{"compound": "a free-standing (100) film of 6 cation layers cut from polar orthorhombic (Pca21) ZrO2", "system": "polar axis c, with 3 H2O taken up on each face per 26 Å² cell", "method": "one-shot HSE06 on r2SCAN+rVV10 orbitals and geometries", "remark": "not checked against measurements; some molecules are loosely bound and turn easily; sensitive to the arrangement of H", "IE shift vs. bare film (from bulk E_v, avg. of both faces) [eV]": -1.24}
{"compound": "a free-standing (011) film of 8 cation layers cut from monoclinic (P21/c) HfO2", "system": "with 4 H2O taken up on each face per 37 Å² cell", "method": "one-shot HSE06 on r2SCAN+rVV10 orbitals and geometries", "remark": "not checked against measurements; some molecules are loosely bound and turn easily; sensitive to the arrangement of H", "IE shift vs. bare film (from bulk E_v, avg. of both faces) [eV]": -1.14}